Calculated properties

* elemental silicon, Au(Si)–Al(Si) center, charge -1, spin 1/2, about Cs symmetry, nucleus: Si with 3 Si at 2.32 to 2.37 Å and 1 Au at 2.40 Å, with the most spin, mean of 2 alike: r2SCAN on HSE06 geometries spin-up minus spin-down electron count in the atom's Voronoi cell 0.176 electrons